Simulation summary

Compound & Symmetry & Case & Functional & Remark & Result \\
\hline
β1-Cu$_{3}$Al & Fm$\bar{3}$m, #225 & molybdenum on the aluminum site, on 1 of 8 sublattice sites & MS-PBEl & doubtful: it includes the strain energy of another functional's geometry & substitution energy 2.91 eV \\
Pd3Se & I-4 & (110) surface, 14.3 Å film & DFT-PBEsol & - & N(E) within ~0.2 eV of E$_{F}$ 0.510 states/eV per atom \\
PdFeCu3Ni2 & P1 & - & DFT-r2SCAN & - & crystallographic density D$_{x}$ 9.438 g/cc; average nearest-neighbour interatomic distance 2.489 Å; lattice parameter a 4.380 Å; lattice parameter b 4.439 Å; lattice parameter c 4.465 Å; mean nearest-neighbour (NN) distance of copper for a coordination number of 12 2.557 Å \\
La7Bi3N2 & Cmmm & (100) surface, 7.7 Å film & DFT-PBEsol & - & γ$_{surf}$ 0.78 J/m^2 \\
(010)-oriented Sc$_{2}$Ag$_{2}$SnS$_{6}$ surface & C2/m, #12 & 11.2 Å slab & DFT-HSE06 & doubtful: it includes the strain energy of another functional's geometry & γ$_{surf}$ 0.72 J/m^2 \\
Hf$_{5}$Ge$_{3}$ & P6$_{3}$/mcm, #193 & niobium on the hafnium site (8-fold site), on 1 of 20 sublattice sites & DFT-r2SCAN & - & N(E) within ~0.4 eV of E$_{F}$ 0.462 states/eV per atom \\
BaDy2NiO5 & Immm & (100) surface, 3.7 Å film & DFT-PBEsol & - & work function Φ 3.04 eV \\
SrCu$_{3}$Ge$_{2}$ & P6$_{3}$/mmc, #194 & nickel on the copper site (7-fold site), on 1 of 18 sublattice sites & DFT-r2SCAN & - & lattice parameter a 4.110 Å; lattice parameter c 14.47 Å; average bond length at the dopant site (7 nearest neighbors) 2.443 Å; volumetric strain based on volume per atom -0.371 % \\
Sn$_{2}$Ge$_{2}$S$_{3}$Se$_{5}$ & Pm, #6 & atomically thin sheet, 2 monolayers & r2SCAN+D3(BJ) & doubtful & EA 5.77 eV \\
Ba$_{3}$Ru$_{2}$O$_{8}$ & R$\bar{3}$m, #166 & - & DFT-PBEsol & - & spin polarisation of the electronic states near the Fermi level -44.87 %; largest local magnetic moment (spin contribution) 0.563 Bohr magnetons \\
Mg$_{4}$Zn$_{4}$S$_{5}$Te$_{3}$ & P3m1, #156 & - & DFT-HSE06 & - & lattice parameter a 4.111 Å; lattice parameter c 27.12 Å \\
Mn$_{7}$VB$_{8}$ & P$\bar{1}$, #2 & intermediate pair & DFT-PBEsol & - & N(E) within ~0.4 eV of E$_{F}$ 0.748 states/eV per atom; spin polarisation of the electronic states near the Fermi level 26.40 %; cell spin magnetic moment 17.43 Bohr magnetons; largest local magnetic moment (spin contribution) 1.388 Bohr magnetons; pair interaction energy (negative = attractive) 0.076 eV \\
Mn2Cr3AlS8 & R-3m & neutral S vacancy (next to 1 Al, 2 Cr and 1 Mn), 28-atom cell, from the pure elements & DFT-r2SCAN & - & formation enthalpy 3.92 eV \\
Nb$_{6}$MoCr & I4/mmm, #139 & antimony on the chromium site, on 1 of 4 sublattice sites & HSE03 & - & N(E) within ~0.4 eV of E$_{F}$ 0.888 states/eV per atom \\
Sr$_{2}$SO$_{5}$ & C2, #5 & - & MS1 & doubtful: the cell and its end members may not have kept one structure & SrS$_{3}$–SrO$_{3}$ mixing energy (Aea2 endmembers as reference) -256.8 meV per atom \\
BaCaPtAl & R3m, #160 & - & DFT-PBEsol & - & incompressibility 24 GPa \\